DFT results

1. triclinic VNbS6 (P-1, triclinic): rev-vdW-DF2 mixing energy relative to NbS3 and VS3 in the P-1 structure -1.060 meV/atom